DFT results

## C-for-N substitution at the (213̄0) 180° domain wall of wurtzite-structure AlN, an IDB* with a kink every 2½ cells, whose step moves those kinks, charge -1, one defect per 123 Å² of wall
r2SCAN+rVV10 results
shortest bond of C (at its best place at the wall): 1.87 Å
Bader charge of C (at its best place at the wall): -3.10 e
shortest bond of C (in its preferred domain): 1.88 Å
Bader charge of C (in its preferred domain): -3.09 e

## C-doped 180° (010) domain wall (C on the O site) in the polar orthorhombic Pca2_1 phase of Hf₀.₅Zr₀.₅O₂, with the tetragonal pattern reversed and the polar layers in register, which is locally Pbca, cations ordered in planes that alternate along c, charge -2, defect at (0.25, 0.75, 0.25) of the non-polar parent's cell, 3-fold O site, one defect per 53 Å² of wall
r2SCAN+rVV10 results
shortest bond of C (at its best place at the wall): 2.04 Å
Bader charge of C (at its best place at the wall): -1.84 e
shortest bond of C (in its preferred domain): 2.09 Å
Bader charge of C (in its preferred domain): -1.89 e